Simulation summary

r2SCAN+SOC predicts that Zr2Ti2N3 (zirconium titanium nitride) (C2/m, #12) has a density of states within about 0.2 eV of the Fermi level of 0.461 states/eV per atom.
r2SCAN+SOC predicts that a (010)-oriented surface of Ba3Zn4Ge2 (barium zinc germanide) (C2/m, #12) (t_film = 6.6 Å) has a density of states within about 0.2 eV of the Fermi level of 0.578 states/eV per atom.
HSE06 gives a (11-20)-oriented surface of intermetallic Pd2AuAgSn4 (P-3m1, #164) (t_film = 10.4 Å) a density of states within about 0.2 eV of the Fermi level of 0.332 states/eV per atom.
TM gives a (010)-oriented surface of TaV2N (tantalum vanadium nitride) (C2/m, #12) (t_film = 6.5 Å) a density of states within about 0.2 eV of the Fermi level of 0.806 states/eV per atom.
r2SCAN+SOC predicts that a (110)-oriented surface of intermetallic Ti2Ga3 (P4/m, #83) (t_film = 13.2 Å) has a density of states within about 0.2 eV of the Fermi level of 0.672 states/eV per atom.
PBEsol gives a (100) surface slab of intermetallic ScZr2Co (~9 Å thick, indexed on the ordered crystal's axes, outermost Co replaced by Fe) a density of states within about 0.2 eV of the Fermi level of 1.388 states/eV per atom, a spin polarisation near the Fermi level of -7.66 % and a largest spin moment on one atom of 1.196 μB.
v2-sregTM gives a (10-11)-oriented surface of Ca4S3 (calcium sulfide) (R-3m, #166) (t_film = 10.2 Å) a density of states within about 0.2 eV of the Fermi level of 0.344 states/eV per atom.
r2SCAN predicts that a (100)-oriented surface of intermetallic PtAg3 (I4/mmm, #139) (t_film = 4.0 Å) has a density of states within about 0.2 eV of the Fermi level of 0.408 states/eV per atom.
PBEsol gives intermetallic Fe2Ir (C2/m, #12) (remark: doubtful: it relaxed to a cell whose proportions differ from the given one's by over 8%) a density of states within about 0.2 eV of the Fermi level of 1.125 states/eV per atom, a spin polarisation near the Fermi level of 4.23 % and a largest spin moment on one atom of 2.262 μB.
r2SCAN+SOC gives a (010)-oriented surface of intermetallic Sr2CaIr (Pnma, #62) (t_film = 14.5 Å) a density of states within about 0.2 eV of the Fermi level of 0.436 states/eV per atom.
r2SCAN gives intermetallic MgHf4Zn5 (P4/mmm, #123) a density of states within about 0.2 eV of the Fermi level of 0.389 states/eV per atom.
HSE06 predicts that a (100)-oriented surface of intermetallic Pd3Cu7 (C2/m, #12) (t_film = 12.9 Å) has a density of states within about 0.2 eV of the Fermi level of 0.222 states/eV per atom.
PBEsol predicts that the (110) surface of Hf2Zr2NbN5 (I4mm) (9.0 Å film) has a density of states within about 0.2 eV of the Fermi level of 0.310 states/eV per atom.
r2SCAN predicts that a (311)-oriented surface of Au (Im-3m, #229) (t_film = 3.4 Å) has a density of states within about 0.2 eV of the Fermi level of 0.366 states/eV per atom.
r2SCAN+SOC predicts that the (11-20) surface of SrPtSb (P-6m2) (9.0 Å film) has a density of states within about 0.2 eV of the Fermi level of 0.699 states/eV per atom.
PBEsol gives a (010)-oriented surface of intermetallic Mg2Zn3Al2 (C2/m, #12) (t_film = 10.2 Å) a density of states within about 0.2 eV of the Fermi level of 0.427 states/eV per atom.